DFT results

crystal	symmetry	method	result
Hg2CdO2(SO4)	P-1	r2SCAN with spin–orbit coupling	valence spin splitting 0.00 meV; valence spin splitting coefficient α 0.00 eV Å; conduction spin splitting 0.00 meV; conduction spin splitting coefficient α 0.00 eV Å
Na3LiZn2H8 (sodium lithium zinc hydride)	P-3m1	r2SCAN with spin–orbit coupling	valence spin splitting 0.00 meV; valence spin splitting coefficient α 0.00 eV Å; conduction spin splitting 0.00 meV; conduction spin splitting coefficient α 0.00 eV Å
C3H9AlO9	R-3	r2SCAN with spin–orbit coupling	valence spin splitting 0.00 meV; valence spin splitting coefficient α 0.00 eV Å; conduction spin splitting 0.00 meV; conduction spin splitting coefficient α 0.00 eV Å
C12H10Br2Se2	P21	r2SCAN with spin–orbit coupling	valence spin splitting 25 meV; conduction spin splitting 1 meV
YAgTe2 (yttrium silver telluride)	R-3m	r2SCAN with spin–orbit coupling	valence spin splitting 0.00 meV; valence spin splitting coefficient α 0.00 eV Å; conduction spin splitting 0.00 meV; conduction spin splitting coefficient α 0.00 eV Å
Cs2NaLi3Sb2 (cesium sodium lithium antimonide)	Pm	r2SCAN with spin–orbit coupling	valence spin splitting 0.00 meV; valence spin splitting coefficient α 0.17 eV Å; conduction spin splitting 0.00 meV
Na4KGeAs3	Pnma	r2SCAN with spin–orbit coupling	valence spin splitting 0.00 meV; valence spin splitting coefficient α 0.00 eV Å; conduction spin splitting 0.00 meV; conduction spin splitting coefficient α 0.00 eV Å
SrBi2Mo4O16 (strontium bismuth molybdenum oxide)	C2/c	r2SCAN with spin–orbit coupling	valence spin splitting 0.00 meV; valence spin splitting coefficient α 0.00 eV Å; conduction spin splitting 0.00 meV; conduction spin splitting coefficient α 0.00 eV Å